Calculated properties

We ran DFT-HSE06 on Si on B's site next to interstitial H in BN (F-43m) (in its lowest form at each charge) (remark: not checked against measurements) and found that its relaxation volume in charge state 0 is 9.6 Å3, its dE_f/dε for biaxial strain in the (001) plane, tension positive, q = 0 is -376 meV/%, its strain sensitivity of the defect formation energy under [110] uniaxial tensile stress, signed minimum over orientations (q = 0) is -216 meV/% and its maximum ∂E_form/∂ε over orientations, uniaxial tension along [110] with lateral relaxation, charge state 0 is -163 meV/%.
When a Zn atom (bonded to 4 O; to 3 O without the defect; 3.30 Å from the defect) at an O vacancy (charge +2; the missing O was bonded to 2 Ga and 1 Zn; nearest metals Ga at 1.7 Å, Zn at 1.9 Å, Ga at 1.9 Å, Zn at 3.3 Å and In at 3.3 Å) in a-In–Ga–Zn–O with cation ratio In:Ga:Zn = 1:1:2 is calculated with DFT-r2SCAN (remark: such values missed their lab check; a learned potential made the glass; the structure isn't a minimum in HSE06; includes a lasting rearrangement of the glass), the ⁶⁷Zn quadrupole coupling constant (C_Q) is 11.1 MHz and the quadrupolar asymmetry parameter η_Q is 0.38.
We ran r2SCAN ΔSCF on r2SCAN+rVV10 geometries on a Cl atom (bonded to Al; accepting an H bond from N; one of 3 alike) of intact adsorbed AlCl3 on AlN(0001) with NH3 adsorbed on a quarter of the first-layer Al atoms and NH2 on all the others (at a coverage of 1.00/nm²) (remark: not checked against measurements; the slab has an unscreened polarization field) and found that its E_B(Cl 2p3/2) − E_B(Cl 2p3/2, Cl bonded to Al in AlCl3 gas) is -5.08 eV, its initial-state component of the Cl 2p3/2 binding energy shift with respect to Cl bound to Al in gaseous AlCl3 is -3.69 eV and its final-state term of ΔBE(Cl 2p3/2) vs. gas-phase AlCl3 (reference Cl bonded to Al) is -1.39 eV.
We ran DFT-r2SCAN on a Ga atom (bonded to 4 O; 2.70 Å from the defect) at an O vacancy (charge +2; the missing O was bonded to 1 In and 2 Ga; nearest metals In at 2.0 Å, Ga at 2.6 Å, Ga at 2.7 Å, Zn at 3.1 Å and Zn at 3.3 Å) in amorphous In-Ga-Zn oxide (In:Ga:Zn = 2:1:1) (remark: such values missed their lab check; a learned potential made the glass) and found that its ⁷¹Ga quadrupole coupling constant (C_Q) is 15.8 MHz and its quadrupolar asymmetry parameter η_Q is 0.69.
We ran LAK on r2SCAN geometries on a Zn atom (bonded to 4 O at 1.98 to 2.05 Å) in a-InZnO (In:Zn = 1:3) (melt-quench model no. 1, without defects) (remark: such values missed their lab check; a learned potential made the glass) and found that its ⁶⁷Zn quadrupole coupling constant (C_Q) is 21.9 MHz.
We ran PBE0-D3(BJ)/SMD//B3LYP-D4 on the oxidation of the Ge–Ge bond in the germanium cluster model GeH2F–GeH3 by peracetic acid in aqueous solution (multistep oxidation in 1 M etchant with 3 extra explicit solvent waters) (remark: this method missed its lab check; ωB97M-V's barriers for Ge and SiGe are far above those from measured etch rates) and found that its free energy of activation ΔG_act (25 °C, max. rise from reactants or any prior minimum) is 106.9 kJ mol⁻¹ and its log10 of the Eyring rate constant per bond (s⁻¹) at 25 °C and 1 M etchant is -5.9.
We ran LAK + Landauer transport on the Σ13 (320)[001] symmetric tilt grain boundary in bcc Nb (remark: the same calculation in r2SCAN missed its lab check) and found that its RA is 0.516 fΩ m², its 1 − T̄ (T̄ = mean electron transmission probability) is 48.9 % and its Landauer G/A is 0.9488 ×10¹⁵ S/m².
We ran DFT (LDA) on wurtzite GaN with Zn on 16.7% of the cation sites and Ti on 16.7% of the cation sites (stress-free, one quasi-random Ga32Zn8Ti8N48 cell, single domain) (remark: not checked against measurements) and found that its stiffness coefficient C11 is 317 GPa, its stiffness coefficient C12 is 143 GPa, its stiffness coefficient C13 is 120 GPa, its stiffness coefficient C33 is 324 GPa and its stiffness coefficient C44 is 78 GPa.
We ran harmonic transition-state theory on rev-vdW-DF2 on the reaction IrCl(CO)3* + H* → Ir(CO)3* + HCl* on Ir(111) (remark: this method missed its lab check on barriers) and found that its 200 °C forward rate constant per site at unit coverages, log10(k/s⁻¹) is 2.2, its 300 °C forward rate constant per site at unit coverages, log10(k/s⁻¹) is 4.2, its 400 °C forward rate constant per site at unit coverages, log10(k/s⁻¹) is 5.6 and its log₁₀(k_−1/s⁻¹), reverse step, per site with θ = 1 for each reacting adsorbate, T = 300 °C is 10.9.
When the gas-phase dissociative ionization e⁻ + Nb(O)Me → NbO + CH3⁺ + 2 e⁻ is calculated with CCSD(T)//ωB97X-D3(BJ) (remark: not checked against measurements; some of this molecule's thresholds have a large triples correction), the E_th (thermochemical, 0 K) is 12.35 eV.
We ran DFT-HSE06 on Mg incorporated on the Al sublattice (Mg_Al) in corundum (alumina) (charge +1, spin 1, about C1 symmetry, nucleus: O with 3 Al at 1.87 to 2.05 Å and 1 Mg at 2.36 Å, with the most spin) and found that its oxygen-17 hyperfine interaction tensor eigenvalue closest to zero is 31.5 MHz, its ¹⁷O principal hyperfine coupling constant (middle by magnitude) is 31.6 MHz, its oxygen-17 hyperfine interaction tensor eigenvalue farthest from zero is -138 MHz and its core-polarization contribution to the ¹⁷O isotropic hyperfine coupling constant is 47.6 MHz.
When P-doped 2H-MoS2 (P63/mmc, 6.25% of S sites substituted, 2.3×10²¹ cm⁻³) (bulk layered structure, periodically repeated neutral impurities, r2SCAN+rVV10 lattice of the pure host, spin-orbit coupling not included) is calculated with r2SCAN on r2SCAN+rVV10 geometries (remark: the same calculation in HSE06 missed its lab check), the calculated band-gap change ΔE_g for jellium hole doping of the pure host to the same carrier concentration is 0.022 eV, the m*_opt (undoped host + jellium, same hole concentration) is 0.977 m₀ and the unscreened intraband plasma energy ħω_p of the undoped host cell charged with an equal number of holes in jellium is 1.80 eV.
When the recoil ejection of O from the surface of α-cristobalite SiO2(101) with 4.9 single silanols per nm² (individual trajectory of oxygen recoiling perpendicularly outward from 1.50 Å below the slab's highest atom, initial kinetic energy 12.07 eV, 2 O–Si bonds to the surface, 0 K, 1.63 nm² cell) is calculated with r2SCAN molecular dynamics, the ΔE_pot(t = 4.57 fs) is 1.81 eV, the ΔE_pot(t = 9.87 fs) is 5.38 eV, the ΔE_pot(t = 15.67 fs) is 7.89 eV, the ΔE_pot(t = 26.07 fs) is 9.30 eV, the ΔE_pot(t = 38.07 fs) is 10.04 eV and the ΔE_pot(t = 53.07 fs) is 10.50 eV.
When the reaction CH3CHCH3* → CH3CCH3* + H* on Co/Si-terminated CoSi(100) is calculated with rev-vdW-DF2 (remark: not checked against measurements), the ΔE of reaction with adsorbates at infinite separation is 0.29 eV.
When the antipolar Pbca phase of Hf0.5Zr0.5O2 with 12.5% of the cations replaced by Y, another 6.25% by Ce and 3.12% of the O atoms removed for charge compensation (fully relaxed, single Hf13Zr13Y4Ce2O62 SQS) is calculated with r2SCAN+rVV10, the V/N_cation is 34.55 Å3.
When cation-deficient wurtzite Al0.67Sc0.33N with 2.08% of cation sites vacant to compensate O on 6.25% of anion sites (fully relaxed, single Al31Sc16N45O3 SQS) is calculated with DFT-PBEsol, the stiffened longitudinal acoustic velocity along c is 8.35 km s⁻¹.